When hexagonal Ti2SiGe [P-6m2] (+2% biaxial strain in the (11-20) plane) is calculated with DFT (PBEsol), the calculated band gap is 0.00 eV.
When HfZrSnS6 [P3m1] is calculated with vdW-DF-cx, the calculated band gap is 0.70 eV.
When orthorhombic Ti2V2Si3Ge [Pmm2] (+3% uniaxial strain along [001]) is calculated with DFT (PBE), the calculated band gap is 0.00 eV.
In the lab, BAs (F-43m) shows a band gap of 1.8 eV (approximate value). We ran HSE06@PBE on hexagonal BAs [P-6m2] and found that its calculated band gap is 0.93 eV.
When a nanosheet of WMoSe4 (+3.6% uniaxial strain in its plane, at right angles to a shortest lattice vector, other dimensions held) is calculated with GFN1-xTB (tight binding), the calculated band gap is 1.41 eV.
We ran r²SCAN+D3(BJ) on wurtzite GeC [P63mc] (at 1.5 GPa) and found that its calculated band gap is 2.73 eV.
We ran DFT (PBEsol) on Cr4ZrMo3N8 [Cm] (-3.6% uniaxial strain along [010], other dimensions held) and found that its calculated band gap is 0.00 eV.
When rhombohedral SnHfO3 [R-3] is calculated with PBE0@PBE, the calculated band gap is 3.81 eV.
Measurements on Si0.5Ge0.5 (alloy, amorphous) find an optical gap of 1.43 eV (film, hydrogenated a-Si,Ge:H, about 50 at.% Ge, magnetron sputtered, Tauc plot). We ran PBEsol0 on zinc blende SiGe and found that its calculated band gap is 1.71 eV.
Measurements on Al0.2Ga0.8As (alloy, F-43m) find a band gap of 1.7 eV (film, host layers of quantum well solar cell). We ran PBE0@PBE on orthorhombic Ga4AlAs5 [Imm2] (+2.25% uniaxial strain along [010]) and found that its calculated band gap is 1.89 eV.
We ran DFT (PBEsol) on PtPb3S4 [Cmmm] and found that its calculated band gap is 0.00 eV.
When orthorhombic LiHgPO4 [Pnma] is calculated with HSEsol, the calculated band gap is 3.17 eV.
We ran DFT (PBEsol) on SrBaZr2O6 [P4/mmm] (+6.75% shear strain between [001] and [100]) and found that its calculated band gap is 2.90 eV.
When orthorhombic NbPtAl2 [Pmc2_1] is calculated with DFT (PBEsol), the calculated band gap is 0.00 eV.
As measured, unstrained MoTe2 (2H, P63/mmc) has a band gap of 1.0 eV (bulk, indirect). When 2H-MoTe2 (+1% biaxial strain in the (0001) plane) is calculated with HSE06@PBE, the calculated band gap is 1.02 eV.
When rhombohedral Al2CS [R3m] (-1% uniaxial strain along [1-100]) is calculated with HSE06@PBE, the calculated band gap is 1.72 eV.